Formula	Space group	System	Theory	Remark	Result
TaW3S7Te	P3m1	neutral point defect S_{i}, 36-atom host supercell	optB88-vdW	doubtful: the cells may differ in a second way, such as a distortion that only some of them made, so their differences needn't come from the stated change	density of states within about 0.4 eV of the Fermi level 0.232 states/eV per atom
Cs2PtH4	P4_2/mnm	point defect Cu_{Pt}, 1-in-4 replacement	r2SCAN	-	net spin moment of the cell 1 μB; largest spin moment on one atom 0.267 μB
L12 Ni3Ge	Pm-3m	point defect In_{Ge}, 1-in-8 replacement	r2SCAN	-	substitution energy 1.01 eV
BaCo2Ga3	Cmcm	neutral Ga vacancy (7-fold site), 24-atom cell, from the pure elements	PBEsol	-	formation energy 2.69 eV
FrRb2Br3	P-3m1	neutral point defect V_{Br} (next to 3 Fr and 3 Rb), relative to the pure elements, supercell of 24 atoms	N12	doubtful	formation energy 3.86 eV
Cd4ZnS5	R3m	-	HSE06	-	theoretical smallest direct gap 2.187 eV
La5LuO9	P3m1	neutral O vacancy (site 7 of 9), 45-atom cell	r2SCAN0	-	theoretical widest gap near the Fermi level 4.458 eV; theoretical gap between filled and empty levels 1.789 eV
KAgC2(110) surface	P4/mmm	t_film = 12.0 Å	r2SCAN	-	electron affinity 2.63 eV
V2WMoSi8	P2/m	point defect Ga_{Si} (next to 1 Mo, 5 Si, 2 V and 2 W), 1-in-16 replacement	HSE06	doubtful: it includes the strain energy of another functional's geometry	substitution energy 1.01 eV
MnFe3Co4Ni8	Pmm2	-	HSE06	doubtful: the cell isn't fully relaxed	formation energy -0.23 eV per atom
Y3C2	R-3m	-	r2SCAN+SOC	-	volume 21.5 Å³ per atom
Y2MnGa3	P63/mmc	(10-10) surface, 4.8 Å film	r2SCAN	-	surface energy 1.09 J/m²